Calculated properties

With optB88-vdW//rev-vdW-DF2, we obtain for COH(a) → OH(a) + C(a) on the iridium (211) surface (remark: not checked against measurements) a surface reaction energy ΔE, each adsorbate in its own cell of -0.08 eV.